formula  system  functional  remark  piezoelectric coefficient e33 [C/m²]  piezoelectric coefficient e31 [C/m²]  piezoelectric coefficient e15 [C/m²]  clamped-film piezoelectric coefficient e31,f [C/m²]
calcium- and tin-codoped wurtzite GaN, with 12.5% and 12.5% of cation sites occupied, respectively  unstressed single-domain crystal, disorder represented by a single Ga36Ca6Sn6N48 quasirandom cell  r²SCAN+rVV10  not checked against measurements  1.09  -0.47  -0.33  -0.86